Calculated properties

| Formula | Case | Functional | Remark | Energy relative to the P3m1 structure [meV/atom] |
|---|---|---|---|---|
| 4H-SiC | P63mc symmetry prior to optimization | r2SCAN | doubtful: it includes the strain energy of another functional's geometry | -0.78 |